First-principles data

TiN(100) (bare) versus OH-terminated a-Al<sub>2</sub>O<sub>3</sub> at 7.2 per nm², initial uptake of tricarbonyl(cycloheptatriene)molybdenum after the inhibitor acetic acid (100 Pa; a full layer wherever it stays), precursor at 10 Pa
functional: transition-state theory on optB88-vdW//r2SCAN+rVV10 (no better than guessing on published processes)
remark: r2SCAN+rVV10 missed its lab check on sticking probabilities; first steps on ideal surfaces, not a film's selectivity; one patch of a glass that a learned potential made; the slab has a lower form; this approach missed its lab check on selectivity; uptake on Al2O3 is rough; uptake on TiN(100) may be too low
log10 of the uptake rate on TiN(100) over that on Al2O3 (150 °C): -30.9
log10 of the uptake rate on TiN(100) over that on Al2O3 (250 °C): -25.5
log10 of the uptake rate on TiN(100) over that on Al2O3 (350 °C): -21.8